DFT results

Crystal  Symmetry  System  Method  Remark  Result
Ru2LaKO6  P4/mmm  +2.4% [001] uniaxial strain  SevenNet-0 (machine-learned potential)  -  strain energy per atom 3.709 meV atom⁻¹; σ (uniaxial, tension positive) 3.881 GPa
ZnMgF4  P-421m  +2% biaxial strain in (001), no Poisson relaxation  GGA-PBE  -  strain energy per atom 4.696 meV atom⁻¹; half-trace of the in-plane stress tensor (compression negative) 3.542 GPa
WS2  P63/mmc  +1.5% biaxial strain in the (0001) plane  PBE+D3(BJ)  -  strain energy per atom 6.978 meV atom⁻¹; half-trace of the in-plane stress tensor (compression negative) 4.303 GPa
BiSbSe2Te  R3m  +2% uniaxial strain along [1-100]  PET-OMAD-S+D3(BJ) (machine-learned potential)  -  strain energy per atom 1.602 meV atom⁻¹; σ (uniaxial, tension positive) 0.749 GPa
2H-WSe2  P63/mmc  -1% biaxial strain in the (0001) plane  PBE+D3(BJ)  -  strain energy per atom 3.169 meV atom⁻¹; half-trace of the in-plane stress tensor (compression negative) -2.443 GPa
anatase-type zirconia  -  biaxial ε∥ = -3%, (110) plane  rigid-ion Morse (force field)  -  strain energy per atom 17.29 meV atom⁻¹; half-trace of the in-plane stress tensor (compression negative) -6.568 GPa
TiZrBa2O6  P4mm  biaxial ε∥ = -3%, (001) plane  GGA-PBEsol  -  strain energy per atom 28.00 meV atom⁻¹; half-trace of the in-plane stress tensor (compression negative) -10.77 GPa
BaSrTi2O6  Amm2  +1.5% biaxial strain in the (001) plane  GGA-PBE  -  strain energy per atom 3.678 meV atom⁻¹; half-trace of the in-plane stress tensor (compression negative) 3.280 GPa
Al7NiPt2Ru4  P4mm  -2.4% [110] uniaxial strain  MACE-MPA-0 (machine-learned potential)  -  strain energy per atom 6.405 meV atom⁻¹; σ (uniaxial, tension positive) -6.252 GPa
Zr2SrBaO6  Pmm2  +1.5% [001] uniaxial strain  rigid-ion Morse (force field)  doubtful  strain energy per atom 3.443 meV atom⁻¹; σ (uniaxial, tension positive) 4.909 GPa
MoTe2  -  sheet, +4.8% uniaxial strain along a shortest lattice vector, other dimensions held  GGA-PBEsol  -  strain energy per atom 19.43 meV atom⁻¹; uniaxial stress (tension positive) 3.564 N/m
SnZrSe4  Imma  biaxial ε∥ = +2%, (100) plane  MACE-MPA-0 (machine-learned potential)  -  strain energy per atom 3.649 meV atom⁻¹; half-trace of the in-plane stress tensor (compression negative) 1.001 GPa